| Compound | Space group | Case | Method | Remark | ¹⁷O principal hyperfine coupling constant (smallest in magnitude) [MHz] | Intermediate-magnitude principal value of the ¹⁷O hyperfine tensor [MHz] | Largest-magnitude principal value of the ¹⁷O hyperfine tensor [MHz] | Core contribution to the ¹⁷O Fermi contact term [MHz] |
|---|---|---|---|---|---|---|---|---|
| monoclinic HfO2 | - | carbon-lutetium pair (C_O–Lu_Hf), charge +2, spin 1/2, on the O site with 3 Hf at a mean 2.08 Å, about C1 symmetry, nucleus: O with 1 C at 1.37 Å, 1 Hf at 2.13 Å and 1 Lu at 2.28 Å, 1.37 Å from the atom with the most spin | HSE06 | - | 6.27 | 8.02 | -57.0 | 16.5 |
| beta-Ga2O3 | C2/m, No. 12 | iron-indium pair (Fe_Ga–In_Ga), charge +1, spin 2, on the Ga site with 6 O at a mean 2.00 Å and the Ga site with 6 O at a mean 2.00 Å, about C1 symmetry, nucleus: O with 2 Ga at 1.84 Å and 1 Fe at 1.97 Å, 1.97 Å from the atom with the most spin | HSE06 | the ground state is unsure | -19.0 | -23.4 | -30.4 | 4.51 |